Simulation summary

Within DFT (r2SCAN), the recoil ejection of SiCl3 from the surface of Si0.5Ge0.5(100)-(2×1), with one H on each dimer atom, then modified (added HCl: 3.3 per nm²) (kick along the outward normal to the group SiCl3 as a whole, which has 1 Si-Ge bond to the surface and whose Si lies 1.19 Å below the highest atom, 1.22 nm² cell at 0 K) is found to have a Si–Ge bond length to the surface before the recoil of 2.38 Å, a mean Si-Cl bond length within the group (before the kick) of 2.05 Å and an initial net Bader charge of the group of -0.06 e.